Calculated properties

| crystal | case | functional | remark | E_m (10 Å, from lowest-energy site) [eV] |
|---|---|---|---|---|
| an extra Mo atom in amorphous SiOₓ with x = 1.75 | charge +1, mean over cells | r2SCAN+rVV10 on r2SCAN geometries | not checked against measurements; the glass is a bond-switching model | 1.19 |
| excess Co atom in non-crystalline HfAl₂O₅ | in charge state +2, mean value across supercells | DFT-r2SCAN | not checked against measurements; a learned potential made the glass; a lower path may be missing | 2.25 |
| single Ag interstitial in amorphous SiOₓ, x = 1.5 | in charge state 0, mean value across supercells | DD-PBE0 on r2SCAN geometries | not checked against measurements; the glass is a bond-switching model; charge or spin leaves the guest in some cells | 1.16 |
| excess Mo atom in non-crystalline Al₂SiO₅ | in charge state +2, mean value across supercells | PBEsol on r2SCAN geometries | not checked against measurements; a learned potential made the glass; a lower path may be missing | 2.34 |
| excess Au atom in non-crystalline SiO₂ | in charge state +1, mean value across supercells | PBEsol on r2SCAN geometries | the same calculation in r2SCAN missed its lab check; a learned potential made the glass | 1.05 |
| excess Rh atom in non-crystalline Ge₂As₃Se₅ | in charge state 0, mean value across supercells | DFT-r2SCAN | not checked against measurements; a learned potential made the glass; charge or spin leaves the guest in some cells; the guest binds to a flaw of the glass in some cells; the glass settles at the lowest site, which raises the barrier | 1.61 |
| an extra Ni atom in amorphous Nb2O5 | charge +2, mean over cells | HSE06 on r2SCAN geometries | not checked against measurements; a learned potential made the glass | 1.24 |
| excess Ir atom in non-crystalline Zr₂Al₂O₇ | in charge state 0, mean value across supercells | HSE06 on r2SCAN geometries | not checked against measurements; a learned potential made the glass | 2.31 |